{"formula": "gas-phase reaction Ir(allyl)(cod) + NH3 → Ir(NH2)(cod) + propene", "case": "cod: 1,5-cyclooctadiene", "xc": "transition-state theory on PBE0-D3(BJ)", "remark": "not checked against measurements; the saddle lies below the separated products; a species has a lower, rearranged form; the barrier from the reactants' complex may be much higher", "log10 of the pseudo-first-order rate constant in s⁻¹ at 100 Pa of co-reactant and 200 °C": -3.3, "log10 of the pseudo-first-order rate constant in s⁻¹ at 100 Pa of co-reactant and 300 °C": -2.4, "log10 of the pseudo-first-order rate constant in s⁻¹ at 100 Pa of co-reactant and 400 °C": -1.7}